HSE06 hybrid DFT run on hexagonal CsVCl3 (space group P63/mmc), (11-20) surface, 10.8 Å film (remark: not the ground state) finished: calculated E_gap = 2.7 eV
r2SCAN meta-GGA run on ordered inverse spinel zinc orthotitanate, Co_{Zn} center (6-fold site), 1 in 8 finished: unit-cell parameter a = 5.996 Å, lattice constant c = 8.371 Å, mean dopant-site bond length (CN = 6) = 2.095 Å, change in average atomic volume = -0.226 %
r2SCAN meta-GGA run on K2VCl3F (space group Immm), (010) surface, 9.8 Å film (remark: not the ground state) finished: electron affinity χ = 2.0 eV
HSE06 hybrid DFT run on Al3ZnAg4Sr2 (space group P-4m2), neutral V_{Al} center (5-fold site), 40-atom cell finished: near-Fermi-level density of states (DOS, window half-width ≈ 0.4 eV) = 0.449 states/eV per atom
HSE12s run on CrPO5, N_{P} center in a sheet, 1 in 4 finished: electron affinity χ = 5.5 eV
AM05 run on Sc2Se (space group P-3m1) finished: near-Fermi-level density of states (DOS, window half-width ≈ 0.4 eV) = 1.147 states/eV per atom
MS-PBEl run on AlIn3N3P (space group P3m1) finished: near-Fermi-level density of states (DOS, window half-width ≈ 0.2 eV) = 0.094 states/eV per atom
r2SCAN meta-GGA run on FeYC (space group P42/mmc) finished: unit-cell parameter a = 3.678 Å, lattice constant c = 6.972 Å
HISS run on ZnPdSrGe2 (space group I-4m2), Pt_{Pd} center, 1 in 5 finished: near-Fermi-level density of states (DOS, window half-width ≈ 0.4 eV) = 0.255 states/eV per atom
DFT (PBEsol) run on Sr3CaAu2P2 (space group Cm) (remark: doubtful: it relaxed to a cell whose proportions differ from the given one's by over 8%) finished: E_f = -0.8 eV/atom
N12 run on Pd9GaSn2 (space group I4mm), neutral Sn vacancy (site 2 of 2), 24-atom cell, from the pure elements (remark: doubtful: it includes the strain energy of another functional's geometry) finished: energy of formation = 3.8 eV
HSE06 hybrid DFT run on AlGa4In2Sb7 (space group Imm2), neutral In_{Sb} center (next to 1 Al and 3 Ga), 28-atom cell (remark: doubtful: the moment doesn't fit the electron count, so bands are partly filled on this k-mesh) finished: calculated HOMO-LUMO gap = 0.000 eV, net μ_spin per cell = 1 μB, maximum atom-resolved spin moment = 0.099 μB
HSE06 hybrid DFT run on ZrIr2Si (space group Cmcm), (001) surface, 13.8 Å film finished: calculated E_gap = 0.0 eV
r2SCAN meta-GGA run on GaNb4Ge (space group P4/mcc), (101) surface, 8.0 Å film finished: surface energy = 2.2 J/m^2
HSE06 hybrid DFT run on Ga2CuAsSe2 (space group Cmc21) finished: calculated E_gap = 0.8 eV
r2SCAN+SOC run on IrLaGe2 (space group Cmcm) (remark: doubtful: it includes the strain energy of another functional's geometry) finished: E_f = -0.9 eV/atom
PET-OMat-S (machine-learned potential) run on Sc6NiPt3Cu6 (space group P-6) finished: incompressibility = 102 GPa
HSE06 hybrid DFT run on tungsten digermanide (WGe2) (space group I4/mmm), Zr_{W} center, 1 in 9 (remark: doubtful: it includes the strain energy of another functional's geometry) finished: substitutional energy = -1.2 eV
DFT (PBEsol) run on AlCr2B2 MAB phase finished: V/N = 9 Å^3/atom
HSE06 hybrid DFT run on ZnAu2Sc (space group Fm-3m), (110) surface, 9.2 Å film (remark: doubtful: it includes the strain energy of another functional's geometry) finished: surface energy = 1.1 J/m^2
DD-r2SCANH run on Ba2Sr2PBr5 (space group Immm) finished: calculated E_gap = 3.6 eV
AK13 run on Ga2AgNaTe4 (space group I-4) finished: average ε_∞ = 6.736, orientationally averaged refractive index in the long-wavelength limit = 2.595
DFT (PBEsol) run on MgHg2S3 (space group Cmc21) (remark: doubtful) finished: static ε_r = 14
r2SCAN meta-GGA run on Al5Cu2Ni2Co (space group P4mm), Mn_{Cu} center (next to 8 Al, 5 Cu and 1 Ni), 1 in 8 finished: unit-cell parameter a = 2.880 Å, lattice constant c = 14.66 Å, mean dopant-site bond length (CN = 14) = 2.714 Å, change in average atomic volume = 0.125 %
r2SCAN meta-GGA run on TaSn2 (space group I4/mcm), Ga substituting for Sn, 1 in 16 finished: substitutional energy = -0.1 eV
r2SCAN+SOC run on RhLa2Si3 (space group P6/mmm), neutral N_{i} center, 24-atom cell finished: near-Fermi-level density of states (DOS, window half-width ≈ 0.4 eV) = 0.388 states/eV per atom
r2SCAN+D3(BJ)-ATM+SOC run on AlAgPdHf (space group F-43m) (remark: doubtful: it includes the strain energy of another functional's geometry) finished: E_f = -0.5 eV/atom
r2SCAN meta-GGA run on Rh3Zr3Hf2 (space group Immm), (010) surface, 11.7 Å film finished: surface energy = 1.5 J/m^2
HSE06 hybrid DFT run on copper disulfide (CuS2) (space group R-3m), neutral S_{Cu} center, 24-atom cell finished: near-Fermi-level density of states (DOS, window half-width ≈ 0.4 eV) = 0.286 states/eV per atom
DFT (PBEsol) run on Sn4Ge3C (space group Cm) (remark: doubtful: the cell and its end members may not have kept one structure) finished: mixing energy relative to SnGe and SnC in the C2/m structure = 123.4 meV per atom
r2SCAN meta-GGA run on Ga3NiIr4Y2 (space group C222), Rh_{Ir} center (site 1 of 3), 1 in 12 finished: substitutional energy = -0.3 eV
PET-OMAD-S (machine-learned potential) run on K3Sb2 (space group C2/c) finished: lowest zone-center optical phonon frequency (negative if imaginary) = 36.14 1/cm